According to transition-state theory on r2SCAN+rVV10 (no better than guessing on published processes), the initial uptake of bis(ethylcyclopentadienyl)ruthenium after the inhibitor hexanethiol (100 Pa; a full layer wherever it stays) on adsorbate-free Cu(111) against model SiOCH (methylated a-SiO₂, 2.8 Si-bound CH₃ and 1.4 OH per square nanometre) (P_prec = 10 Pa) (remark: this method missed its lab check on sticking probabilities; first steps on ideal surfaces, not a film's selectivity; one patch of a glass that a learned potential made; the slab may have a lower form; this approach missed its lab check on selectivity; uptake on Cu(111) is rough; uptake on SiOCH may be too high) has a log10 of the uptake rate ratio of Cu(111) to SiOCH at 250 °C of -39.8.